Crystal & Symmetry & Case & Method & Remark & Result \\
\hline
NaNdTiO4 & P4/nmm & (001) surface & the study of adsorption in HSE06+D4 (starting from r²SCAN's structures) & - & adsorption energy of OH by HSE06+D4 2.32 eV \\
Pt2CuSn4 & R-3m & (01-15) surface & r²SCAN+rVV10 & perhaps lowered by a distortion & surface energy 0.5 J/m2 \\
RbTmW$_{2}$O$_{8}$ & P$\bar{3}$m1 & - & the study of doping limits (r²SCAN, against HSE06's band edges) & - & p-type doping limit above the valence-band top 2.26 eV \\
RbMgCl$_{3}$ & P6$_{3}$/mmc & - & r²SCAN+rVV10 & - & bulk modulus 29 GPa \\
Ca$_{2}$Au$_{2}$Pb & P4/mbm & - & DFT (r2SCAN) & - & bulk modulus 55 GPa \\
Ag$_{16}$Ge$_{7}$RuO$_{24}$ & P1 & - & hybrid DFT (HSE06) & - & density 6.37 g/cm³; energy above competing phases 53 meV/atom \\
Zr3BiTe & P21/m & - & r²SCAN+rVV10 & - & bulk modulus 78 GPa \\
AgMg$_{2}$AlSe$_{4}$ & I$\bar{4}$2m & - & DD-r²SCANH with spin-orbit coupling & - & calculated band gap 3.6 eV \\
Y$_{4}$InTe$_{3}$ & Cmmm & - & DFT (r2SCAN) & - & magnetic moment 0.0 μB/atom \\
Zn$_{2}$AsI & I$\bar{4}$2d & - & hybrid DFT (HSE06) & - & calculated band gap 2.3 eV \\
La$_{2}$Pd$_{5}$Cu$_{5}$ & Pmmm & (112) face & DFT (r2SCAN) & - & work function 3.8 eV \\
Bi$_{3}$ScO$_{6}$ & R$\bar{3}$ & - & r²SCANh & - & magnetic moment 0.0 μB/atom \\
TmGaS$_{3}$ & P2$_{1}$/m & - & HSE06+D3 & 4f levels left out & calculated least direct gap 2.84 eV \\
Sc$_{2}$Se$_{2}$S & Fddd & - & r²SCAN+rVV10 & - & calculated band gap 0.9 eV \\
Na$_{2}$TiP$_{2}$ & Ibam & (010) face, atoms: as cut, against: CdTe & r²SCAN+rVV10 & - & semilocal ionisation energy 3.24 eV; semilocal electron affinity 2.70 eV \\
PdTe$_{4}$ & Pmna & - & DFT (r2SCAN) & - & formation energy -0.1 eV/atom \\